First-principles data

DFT-r2SCAN run on CdO2Zn (space group Pna2_1) finished: optical dielectric constant = 5.83, ε_ion = 5.23, refractive index = 2.41, birefringence Δn = 0.040, reflectivity below the band gap = 0.172, electronic polarizability = 8.15 Å³ per formula unit
DFT-HSE06 run on CoSSb (space group P2_13) finished: optical dielectric constant = 16.1, refractive index = 4.02, birefringence Δn = 0.000, reflectivity below the band gap = 0.361, electronic polarizability = 9.88 Å³ per formula unit
r²SCAN and PBEsol+U run on Ge2La6MnS14 (space group P3) finished: optical dielectric constant = 7.35, ε_ion = 10.1, refractive index = 2.71, birefringence Δn = 0.015, reflectivity below the band gap = 0.212, electronic polarizability = 88.6 Å³ per formula unit
DFT-r2SCAN run on MgS2Zn (space group R3m) finished: optical dielectric constant = 4.56, ε_ion = 2.95, refractive index = 2.13, birefringence Δn = 0.034, reflectivity below the band gap = 0.131, electronic polarizability = 10.9 Å³ per formula unit
DFT-HSE06 run on NiO8V3 (space group C2) finished: optical dielectric constant = 3.41, refractive index = 1.85, birefringence Δn = 0.054, reflectivity below the band gap = 0.088, electronic polarizability = 24.6 Å³ per formula unit
DFT-HSE06 run on 2H-AgGaO2 finished: optical dielectric constant = 5.07, refractive index = 2.25, birefringence Δn = 0.085, reflectivity below the band gap = 0.148, electronic polarizability = 6.58 Å³ per formula unit
DFT-HSE06 run on SSe2 (space group P2_1) finished: optical dielectric constant = 6.83, refractive index = 2.61, birefringence Δn = 0.966, reflectivity below the band gap = 0.199, electronic polarizability = 12.7 Å³ per formula unit
r²SCAN and r²SCAN+rVV10 run on AgMg2AlSe4 (space group I-42m) finished: optical dielectric constant = 5.06, ε_ion = 2.27, refractive index = 2.25, birefringence Δn = 0.057, reflectivity below the band gap = 0.148, electronic polarizability = 27.6 Å³ per formula unit
DFT-r2SCAN run on CsF3MoO2 (space group Imma) (remark: has imaginary modes) finished: optical dielectric constant = 2.49, refractive index = 1.58, birefringence Δn = 0.101, reflectivity below the band gap = 0.050, electronic polarizability = 10.2 Å³ per formula unit, highest infrared-active longitudinal optical mode frequency = 1017 cm⁻¹
DFT-r2SCAN run on BaHfO8V2 (space group P-3m1) finished: optical dielectric constant = 3.62, ε_ion = 14.1, refractive index = 1.90, birefringence Δn = 0.073, reflectivity below the band gap = 0.097, electronic polarizability = 22.1 Å³ per formula unit
DFT-HSE06 run on O12S3ZnZr (space group R3c) finished: optical dielectric constant = 2.54, refractive index = 1.59, birefringence Δn = 0.020, reflectivity below the band gap = 0.052, electronic polarizability = 20.2 Å³ per formula unit
DFT-HSE06 run on bixbyite Dy2O3 finished: optical dielectric constant = 3.59, refractive index = 1.90, birefringence Δn = 0.000, reflectivity below the band gap = 0.096, electronic polarizability = 8.23 Å³ per formula unit [lab value: refractive index = 2.09; Dy2O3 (Ia-3): electronic permittivity = 3.42 (optical region, evaporated thin film)]